According to r2SCAN, ordered In₀.₅Al₀.₅N (space group No. 156) (+1.5% uniaxial strain parallel to [0001]) has a computed electronic band gap of 1.2 eV. In experiments on In0.5Al0.5N (alloy, wurtzite, P63mc), the optical gap is 2.56 eV (film, sputtered on sapphire, degenerate n-type 10^20-10^21 cm-3, Burstein-Moss shifted).
According to PBEsol, ordered Mg₀.₅Cd₀.₅S₀.₂₅Te₀.₇₅ (space group No. 25) has a computed electronic band gap of 1.1 eV.
At the MS2 level, CuAlAsBr (space group I212121) shows a computed electronic band gap of 1.3 eV.
According to PBEsol, ordered Ge₀.₂₅Si₀.₇₅ (space group No. 115) has a computed electronic band gap of 0.3 eV.
At the r2SCAN level, Ga₆SbBi₅ (space group No. 25) (+2.4% uniaxial strain parallel to [100]) shows a computed electronic band gap of 0.0 eV.
At the PBE level, HfPbO₂S (space group No. 123) (pressure: 6 GPa) shows a computed electronic band gap of 1.4 eV.
At the HSE06@PBE level, InLiTl₂Cl₆ (space group No. 164) (uniaxial [0001] strain of +2%, laterally clamped) shows a computed electronic band gap of 4.9 eV.
According to PBEsol, SnGaCuAg₅ (space group No. 25) (pressure: 7.5 GPa) has a computed electronic band gap of 0.0 eV.
According to r2SCAN, Cu₂BaO₂ (space group No. 141) has a computed electronic band gap of 1.7 eV.
At the TPSS level, TiSrO₃ (space group No. 160) shows a computed electronic band gap of 2.1 eV. As measured, TiSrO3 (perovskite) has a band gap of 3.2 eV (n-type anode, band-gap light photon energy).
According to HSE06@PBE, orthorhombic GeS (-2.4% (100) biaxial strain) has a computed electronic band gap of 0.9 eV. Measurements on unstrained GeS (orthorhombic, Pnma) find a band gap of 1.74 eV (4.2 K).
At the r2SCAN level, YLaO₃ (space group No. 156) (pressure: 20 GPa) shows a computed electronic band gap of 4.6 eV.
At the PBEsol level, TiMo (space group No. 221) (lattice fixed to that of NbTi) shows a computed electronic band gap of 0.0 eV.
According to HSE06, GeSn3O8 (space group Immm) has a computed electronic band gap of 2.8 eV.
According to HSE06@PBE, cubic HfSrO₃ (+0.8% uniaxial strain parallel to [110]) has a computed electronic band gap of 5.5 eV. Experimentally, unstrained HfSrO3 (cubic perovskite, Pm-3m) has a band gap of 6.1 eV.
According to PBEsol0, ordered Sn₀.₁₂₅Si₀.₈₇₅ (space group No. 38) (+2% (001) biaxial strain) has a computed electronic band gap of 1.4 eV.